CoPd7 [Fm-3m, no. 225] by SevenNet-0 (machine-learned potential) (remark: without LO-TO splitting) → ω_max(Γ) 195 cm⁻¹
Ti2MoCu [Fm-3m, no. 225] by EAM (force field) (remark: without LO-TO splitting) → ω_max(Γ) 240 cm⁻¹
Nb3Co4Ge2Si2 [Immm, no. 71] by PBEsol (remark: without LO-TO splitting) → ω_max(Γ) 455 cm⁻¹
CdPbSSe [R3m, no. 160] by PET-OMAD-S (machine-learned potential) (remark: without LO-TO splitting) → ω_max(Γ) 207 cm⁻¹
V3NiN [Pm-3m] by MACE-MPA-0 (machine-learned potential) (remark: without LO-TO splitting) → ω_max(Γ) 606 cm⁻¹
CaCu3Si2 [P6/mmm, no. 191] by PBEsol (remark: without LO-TO splitting) → ω_max(Γ) 356 cm⁻¹
MnNi3Se2S2 [Cmm2, no. 35] by SevenNet-l3i5 (machine-learned potential) (remark: without LO-TO splitting) → ω_max(Γ) 363 cm⁻¹
CrCo2PtN [P4/mmm, no. 123] by SevenNet-l3i5 (machine-learned potential) (remark: without LO-TO splitting) → ω_max(Γ) 688 cm⁻¹
Mo4Co3Pt3 [P3m1, no. 156] by MACE-MPA-0 (machine-learned potential) (remark: without LO-TO splitting) → ω_max(Γ) 213 cm⁻¹
Cs3TeO4F [I4/mcm, no. 140] by SevenNet-0 (machine-learned potential) (remark: without LO-TO splitting) → ω_max(Γ) 767 cm⁻¹
LuNiPd3In [R3m] by PET-OMat-S (machine-learned potential) (remark: without LO-TO splitting) → ω_max(Γ) 288 cm⁻¹
In7NP6 [R3m, no. 160] by MACE-MPA-0 (machine-learned potential) (remark: without LO-TO splitting) → ω_max(Γ) 513 cm⁻¹